Calculated properties

a zero-bias MIM junction of FE HfO2(001) (Pca2_1) with W(110) on both sides (8 cation planes thick, bcc W strained to fit the film, abrupt single-domain model, polarization counted from cubic fluorite, with 1/2 N added for each outermost cation at its top interface, polarized toward the top interface) was studied in r2SCAN+rVV10 (remark: not checked against measurements; includes any change in the interface's reconstruction), where its energy change on adding nitrogen to the stoichiometric interface from N2 at 0 K, no correction applied equals -2.19 eV per N added. Within r2SCAN+rVV10, (0001)-oriented wurtzite-type Al0.67Sc0.33N between Ru(0001) electrodes at zero bias (8 cation planes thick, ordered alloy with zigzag chains of the rarer cation, hcp Ru strained to fit the film, abrupt single-domain model, with 1/3 N added for each outermost cation at its top interface, polarized toward the top interface) (remark: not checked against measurements; includes any change in the interface's reconstruction) is found to have an energy change on adding nitrogen to the stoichiometric interface from N2 at 0 K, no correction applied of -1.21 eV per N added. a wurtzite AlN(0001) film sandwiched between Ti-terminated TiN(111) electrodes under short-circuit conditions (8 cation planes thick, rock-salt TiN strained to fit the film, abrupt single-domain model, with 1 N added for each outermost cation at its top interface, polarized away from the top interface) was studied in PBEsol with a finer k-mesh on r2SCAN+rVV10 geometries (remark: not checked against measurements; an electrode reconstructed; includes any change in the interface's reconstruction), where its energy change on adding nitrogen to the stoichiometric interface from N2 at 0 K, no correction applied equals -0.29 eV per N added. a shorted MIM capacitor with a wurtzite AlN(0001) dielectric and Pt(111) electrodes (8 cation planes thick, fcc Pt strained to fit the film, abrupt single-domain model, with 1 N added for each outermost cation at its top interface, polarized away from the top interface) was studied in LDA on r2SCAN+rVV10 geometries (remark: not checked against measurements; an electrode reconstructed; an electrode reconstructed in the reference capacitor; includes any change in the interface's reconstruction), where its energy change on adding nitrogen to the stoichiometric interface from N2 at 0 K, no correction applied equals 1.18 eV per N added.